{"compound": "(100) surface of δ-ZnCl2", "system": "reaction Zn* + 2 Cl* + en(g) → Zn vacancy + ZnCl2(en)(g) (en = ethylenediamine) at a top Zn atom (originally bonded to 4 Cl), 1.82 nm² cell", "method": "rev-vdW-DF2//r2SCAN+rVV10", "remark": "not checked against measurements", "ΔE_rxn per atom removed (overall reaction) [eV]": 0.69}
{"compound": "(010)-oriented YF3 surface", "system": "reaction Y* + 3 F* + 2 Sn(acac)2(g) → Y vacancy + YF(acac)2(g) + 2 SnF(acac)(g) at a top Y atom (originally bonded to 8 F), 1.66 nm² cell", "method": "ωB97M-V//r2SCAN+rVV10", "remark": "r2SCAN+rVV10 missed its lab check on which materials etch", "ΔE_rxn per atom removed (overall reaction) [eV]": 5.00}